Computed values

1. hydroxylated monoclinic HfO2(-111), with 2.3 terminal OH and 2.3 bridging OH per nm², band of the antisymmetric Ru-C stretch of CH bonded to two C and Ru (one mode per cell) at the reacting site after the step O-H* + RuCp2 → O-Ru(C5H5)* + CpH, 1.3 nm² cell: rev-vdW-DF2 (remark: not checked against measurements; the product may have lower forms; less sure, as it couples to atoms that were held) infrared intensity per cell for polarization perpendicular to the surface 6.6 km/mol
2. heavily doped CdTe (F-43m) with 6.25% substitution of Cd by Cu ([Cu] = 9.0×10²⁰ cm⁻³), without spin-orbit coupling, r2SCAN+rVV10 cell size and shape kept as before doping, periodically spaced neutral dopants: HSE06 on r²SCAN geometries (remark: not checked against measurements) Fermi level depth below the valence band maximum (undoped host, rigid-band approximation, same hole concentration) 0.206 eV, g(E_F) of the undoped host in the rigid-band model at equal hole concentration 6.9e+21 per eV per cm³
3. a-HfO2/ML-WSe2, O atom (bonded to 4 Hf at 2.07 to 2.44 Å; 5.1 Å from the defect's centre; 3.0 Å into the amorphous HfO2 from the interface) at an O vacancy (charge 0; 6.4 Å into the amorphous HfO2 from the interface) in a stack: r²SCAN ΔSCF on HSE06+D3(BJ) geometries (remark: atoms' shifts narrowly missed their lab check; one small model of the interface) O 1s XPS peak shift toward higher binding energy from the average position inside the amorphous HfO2 before the defect is introduced -0.19 eV
4. BAs (F-43m) with Sn on 3.12% of the B sites (1.1×10²¹ cm⁻³), periodic array of neutral dopants, at the undoped r2SCAN lattice, no spin-orbit coupling: HSE06 on r²SCAN geometries (remark: not checked against measurements) E_F − E_CBM 0.282 eV
5. alpha-quartz SiO2 (space group P3221, #154), Be_Si, charge -1, spin 1/2, about C1 symmetry, nucleus: Si with 4 O at 1.61 Å, 4.25 Å from the atom with the most spin: DD-PBE0 on HSE06 geometries (remark: the isotropic part lacks core polarization) ²⁹Si isotropic hf coupling (A_xx + A_yy + A_zz)/3 -1.59 MHz, axial spin-dipolar term b of the ²⁹Si A-tensor (A∥ = a_iso + 2b) -0.34 MHz
6. Si, Ni_i–As_Si center, N↑ − N↓ equivalent to 0 μB at q = +1 and 1 μB at q = 0: r2SCAN meta-GGA (remark: the pair isn't bound at some charges; depends on the cell's size; such energies were too low in their lab check) vertical luminescence energy for valence-band hole capture, initial defect charge 0 0.72 eV, vertical photoionization energy for hole emission from charge state +1 0.75 eV
7. AlN, Co_Al, N↑ − N↓ equivalent to 4 μB at q = 0 and 3 μB at q = -1: HISS + one-dimensional multiphonon theory with HSE06 coupling (remark: from an extrapolated curve; other routes probably dominate; depends on where the coupling is taken; such values missed their lab check badly, and real capture can be far faster) σ_p(T = 300 K) for direct multiphonon capture of a hole at a defect of charge -1 5.9e-21 cm²
8. HfN (space group Fm-3m), Sb migration by the vacancy mechanism, on Hf's site, paired with a vacancy of Hf: r2SCAN meta-GGA (remark: this method missed its lab check) Q at fixed vacancy concentration 3.90 eV
9. amorphous In-Ga-Zn-O (In:Ga:Zn = 3:1:1), O atom (bonded to 3 In; 2.48 Å from the defect) at an O vacancy (charge +2; the missing O was bonded to 3 In and 1 Zn; nearest metals In at 2.5 Å, In at 2.6 Å, Zn at 2.7 Å, In at 2.9 Å and In at 3.4 Å): HSE06 on r²SCAN geometries (remark: such values missed their lab check; a learned potential made the glass) NQCC C_Q for ¹⁷O 4.86 MHz
10. vacuum-separated Hf0.5Zr0.5O2 (001) slab containing 6 cation layers and constructed from the monoclinic structure (space group P21/c), Hf and Zr in alternate planes, 2×1 cell, bare, doped with 2 N for O and 1 O vacancy per 53 Å² cell, dopants in the second cation layer at the face with the lower vacuum level before doping: r²SCAN+rVV10 (remark: not checked against measurements) N solution energy E_sol (NH3 as source, H2O as by-product) 3.251 eV per N, change in the vacuum-level step ΔE_vac due to doping (high-E_vac minus low-E_vac surface, labeled before doping) -0.15 eV
11. isolated W adatom on Ti(0001) under 3% biaxial tensile strain: transition-state theory on RPBE (remark: not checked against measurements; functionals disagree on its spin; the prefactor is assumed, and may be tenfold off; only a scale, as the barrier is under 3 kT) rate constant k_hop(400 °C) per path, easiest direction 1.2e+12 s⁻¹
12. amorphous In-Ga-Zn-O (In:Ga:Zn = 1:2:1), O atom (bonded to 1 In and 2 Ga; 2.73 Å from the defect) at an O vacancy holding two H (charge +2; as one H on metal and a hydroxyl; the missing O was bonded to 2 In, 1 Ga and 1 Zn; nearest metals Zn at 2.0 Å, In at 2.2 Å, In at 2.3 Å, Ga at 2.5 Å and In at 3.4 Å): HSE06 on r²SCAN geometries (remark: such values missed their lab check; a learned potential made the glass) NQCC C_Q for ¹⁷O 6.13 MHz
13. hydrolytic Si–C scission aided by NH3(aq) in the Si(OSiH3)2(OH)-CH3 cluster representing a low-k SiCOH dielectric, 3 added explicit waters, c(etchant) = 1 mol/L, along the associative path: ωB97M-V/SMD//B3LYP-D4 (remark: this method missed its lab check) electronic energy ΔE of the prereaction complex referenced to the free reactants -49.1 kJ mol⁻¹, electronic energy change from the isolated reactants to the first TS (silicon–oxygen bond formation and hydrogen transfer) 3.8 kJ mol⁻¹, relative electronic energy of the adduct intermediate (separated reactants set to zero) -21.3 kJ mol⁻¹, electronic energy of the second transition state (Si–C bond breaking with hydrogen transfer) with respect to the isolated reactants 99.9 kJ mol⁻¹, E_elec(PC) rel. to isolated reactants -129.9 kJ mol⁻¹
14. RP-structured Ca5Sn4O13, sp. gr. Cmc21, zero external stress, indexed on the ideal Ruddlesden-Popper cell, b ≥ a: DFT-LDA (remark: the same calculation in PBEsol on the r2SCAN+rVV10 structure missed its lab check) high-frequency dielectric constant along a 4.20, ε^∞_bb 4.20, ε^∞_cc 4.13
15. Langmuir–Hinshelwood step IrCl3* + B* → IrCl2* + BCl* on the (111) surface of Ir precovered with 21.3 B per nm², A = 1.03 nm²: optB88-vdW//rev-vdW-DF2 (remark: the same calculation in rev-vdW-DF2 missed its lab check on clean surfaces' barriers; the saddle has no imaginary mode on a rigid slab; the surface itself rearranges; the layer rearranges into a higher form than its reference, and a lower one may exist; the search may have missed a lower arrangement of the layer; the barrier may be too low, as DFT didn't follow the whole path; the clean surface's value is doubtful) TS energy shift, covered minus clean surface, gas-referenced -0.75 eV
16. an adlayer of acac on Rh(100), 1.16 nm² cell, acac: acetylacetonate: optB88-vdW//rev-vdW-DF2 (remark: not checked against measurements) average formation energy per adsorbate at a coverage of 0.9 nm⁻², relative to gas-phase CH4, H2O and H2 3.61 eV, average formation energy per adsorbate at a coverage of 1.7 nm⁻², relative to gas-phase CH4, H2O and H2 3.43 eV, average formation energy per adsorbate at a coverage of 2.6 nm⁻², relative to gas-phase CH4, H2O and H2 3.71 eV, average formation energy per adsorbate at a coverage of 3.4 nm⁻², relative to gas-phase CH4, H2O and H2 4.20 eV, average formation energy per adsorbate at a coverage of 4.3 nm⁻², relative to gas-phase CH4, H2O and H2 4.52 eV
17. TaN (space group P-62m), dissolved Ag, rich limits set by the pure elements or spontaneous vacancies, ignoring other compounds: PBEsol on r²SCAN geometries (remark: not checked against measurements; may not be converged with the cell's size; this route is in doubt) activation energy for interstitial diffusion at equilibrium under Ta-rich conditions, referenced to the most stable site 8.34 eV, activation energy for interstitial diffusion at equilibrium under N-rich conditions, referenced to the most stable site 11.03 eV
18. [Sb(C2H3O2)(OH)5]− in water, octahedral, singlet, ligand bound by 1 carboxyl O; ligand, in any protonation state: acetate: B3LYP-D4/C-PCM with no outer waters Sb–O(carboxyl) distance 2.140 Å, shortest Sb–OH bond length 1.986 Å, longest Sb–OH bond length 2.013 Å
19. SrTiO3 glass, reaction Ti-O + NH3 → Ti-NH2 + H-O of one molecule with one Ti-O bond, single representative site, bond length 1.83 Å, nearest neighbors 5 O for the attacked Ti and 2 Ti and 2 Sr for the leaving O, whose other bonds lie at 90°, 94° and 129° to the breaking bond: transition-state theory on r²SCAN+rVV10 (remark: not checked against measurements; a learned potential made the glass; other bonds change too; may be several orders of magnitude too high; the search is unsure in glasses with a metal; includes the molecule's move from another atom, where it may react more easily; the attacked bond doesn't fully break; no tunnelling or back reaction) intrinsic rate constant at 25 °C with the molecule in place at the bond (log10 of the value in s⁻¹) -3.3
20. single Ir adatom on bare C54-TiSi2(001): RPBE (remark: the same calculation in r2SCAN+rVV10 missed its lab check on metal adatoms; the adatom is metastable, as it's lower once it enters or rearranges the surface; the thin slab distorts; the surface is metastable, as it has a lower form) energy change on adsorbing an isolated atom on the surface (negative if bound) -6.795 eV
21. hydroxylated α-Al2O3(0001), with 15.3 bridging OH per nm², reaction O-H* + O-SiCl3* → (O)2SiCl2* + HCl (later ligand exchange; following O-H* + SiCl4 → O-SiCl3* + HCl; the grafted Si is bonded to one O of the surface), 1.37 nm² cell: HSE06-D3(BJ)//r²SCAN+rVV10 (remark: not checked against measurements) reaction energy to the separated products at the best site found 0.50 eV
22. an extra B atom in amorphous Ta4N5, in one cell, at the highest saddle of the easiest endless path, with nearby atoms N 1.44, N 1.55, Ta 2.41, Ta 2.47, Ta 2.71 Å away: r2SCAN meta-GGA (remark: a learned potential made the glass) B imaginary frequency, lowest of 3 modes, frozen-host approximation 113 cm-1, B local vibrational mode (LVM) frequency (middle of three, fixed host) 556 cm-1, highest of the three normal-mode frequencies of boron in a rigid host 873 cm-1
23. HCl adsorbed on Al/Co-terminated CoAl(110) precovered with 7.7 Cl per nm², 0.91 nm² cell: rev-vdW-DF2 r(Cl–H) within the adsorbate 1.30 Å
24. cubic Y2O3 (space group Ia-3), Ge on Y's site next to a vacancy of O, charge -2, spin 1/2, on the Y site with 6 O at a mean 2.28 Å, about C1 symmetry, nucleus: O with 4 Y at 2.19 to 2.32 Å, 3.43 Å from the atom with the most spin: HSE06 hybrid DFT p-projected spin magnetization within the atom's PAW sphere 0.010 electrons